Calculated properties

## Zn2Sc2O5 (R3m), (11-20) surface
r²SCAN results
semilocal electron affinity: 2.31 eV
semilocal ionisation energy: 5.35 eV

## (0001)-oriented Re2MnNi4As4TeO26 surface (P3, trigonal)
r2SCAN+U+rVV10 results
semilocal electron affinity: 6.68 eV
semilocal ionisation energy: 9.16 eV

## TlBr2Cl (Pnna), (101) surface
r2SCAN+rVV10 results
semilocal electron affinity: 6.20 eV
semilocal ionisation energy: 7.73 eV

## Ba2SrTeO6 (R-3), (01-12) surface
r2SCAN+rVV10 results
remark: from the mean of two faces 0.7 eV apart; about 1.3 eV less on a face of like energy
semilocal electron affinity: 0.53 eV
semilocal ionisation energy: 4.90 eV